Calculated properties

r2SCAN+rVV10 gives LaOBr on WSi2N4 a binding energy of 14.4 meV/Å², a spacing of 3.38 Å and an interface dipole of 0.0244 eV.
r2SCAN+rVV10 gives HfSe2/Mo0.25W0.75Te2 bilayer (remark: unreliable, as it has next to no gap) a binding energy of 15.6 meV/Å², a spacing of 3.65 Å and an interface dipole of 0.137 eV.
r2SCAN+rVV10 gives Ca(OH)2/HfS2 bilayer a binding energy of 12.3 meV/Å², a spacing of 2.28 Å and an interface dipole of -0.215 eV.
r2SCAN+rVV10 predicts that BiClTe/BiOBr bilayer has a binding energy of 10.9 meV/Å², a spacing of 3.63 Å and an interface dipole of 0.0259 eV.
r2SCAN+rVV10 predicts that BiOCl/Bi2Te2S bilayer has a binding energy of 12.0 meV/Å², a spacing of 3.48 Å and an interface dipole of -0.0520 eV.
r2SCAN+rVV10 gives BiClTe/SnSb2Te4 bilayer a binding energy of 12.9 meV/Å², a spacing of 3.66 Å and an interface dipole of 0.0105 eV.
r2SCAN+rVV10 gives HfNBr/GaSe bilayer a binding energy of 13.0 meV/Å², a spacing of 3.58 Å and an interface dipole of -0.0488 eV.
r2SCAN+rVV10 gives ZrSe2 on MoS2 a binding energy of 15.8 meV/Å², a spacing of 3.33 Å and an interface dipole of 0.0323 eV.